Simulation summary

Y4FeAu (space group C2/c) by r2SCAN meta-GGA => DOS at the Fermi level (SOC included) 0.75 per eV per atom
UNp2Pu3N6 (space group C2/m) by r2SCAN meta-GGA => DOS at the Fermi level (SOC included) 0.59 per eV per atom
Sc4CoPt (space group C2/c) by r2SCAN meta-GGA => DOS at the Fermi level (SOC included) 0.77 per eV per atom, cohesive energy E_c including the spin-orbit interaction 4.86 eV atom⁻¹
Pd9Al2Te (space group P4/mmm) by r2SCAN meta-GGA => DOS at the Fermi level (SOC included) 0.66 per eV per atom